Calculations on Mg5Sn2 in Cmcm with r2SCAN meta-GGA yield an imaginary part of the interband dielectric function at 0.5 eV of 46, an imaginary part of the interband dielectric function at 0.75 eV of 27, an imaginary part of the interband dielectric function at 1 eV of 27, an imaginary part of the interband dielectric function at 1.25 eV of 28, an imaginary part of the interband dielectric function at 1.5 eV of 28 and an imaginary part of the interband dielectric function at 2 eV of 40.
Calculations on Au₄Ga₃Sb₃ in P3m1, No. 156 with r2SCAN meta-GGA yield a ratio of absorption cross-section to particle volume for a small sphere suspended in water at wavelengths of 400 to 700 nm of 12 μm²/μm³ and a ratio of absorption cross-section to particle volume for a small sphere suspended in water at wavelengths of 700 to 1350 nm of 2.8 μm²/μm³.
Calculations on HgFe₂Br₈ in C2/m, No. 12 with HSE06 hybrid DFT yield a size of the largest magnetic moment inside any iron atomic sphere of 3.90 μ_B and a size of the largest magnetic moment inside any bromine atomic sphere of 0.18 μ_B.
With r2SCAN meta-GGA, we obtain for TiAgZn₂ in Fm-3m, No. 225 an unscreened free-electron (Drude) plasma energy of 2.77 eV, a lowest plasmon energy of 12.66 eV, an opaque-surface solar absorptance α_sol of 49 %, a fraction of daylight transmitted by a 10-nm-thick film of 30 % and an average interband contribution to Im(ε) in the 800–2500 nm range of 30.
Calculations on Sc₃CuGa₃ in C2/m, No. 12 with r2SCAN meta-GGA yield an elastic stiffness constant C46 of 1.8 GPa.
Calculations on SrPdScSe3 in Cmcm with r2SCAN meta-GGA yield a Sr 4d partial density of states at the Fermi level per eV per Sr atom of 0.12, a Pd 4d partial density of states at the Fermi level per eV per Pd atom of 1.17, a Sc 3d partial density of states at the Fermi level per eV per Sc atom of 0.22 and a Se 4p partial density of states at the Fermi level per eV per Se atom of 0.53.
With r2SCAN meta-GGA, we obtain for K₂TlSbCl₆ in R3, No. 146 a r2SCAN band gap without spin-orbit coupling of 2.97 eV.
Calculations on ReGaSi in P4/nmm, No. 129 with r2SCAN meta-GGA yield a bulk modulus B_0 of 221 GPa.